First-principles data

ordered LiTa₁.₇₅Nb₁.₂₅O₈ (P1) / vdW-DF-cx / energy of mixing from LiNb3O8 and LiTa3O8 in the P21/c structure -0.627 meV/atom